First-principles data

r²SCAN+rVV10 gives a substitutional Rh impurity at the Ga site (Rh_{Ga}) in GaAlSb2 (P-4m2, tetragonal) (chemically ordered alloy) a shortest Rh–Sb bond length, q = +1 of 2.55 Å and a Rh off-site displacement, q = +1 of 0.10 Å.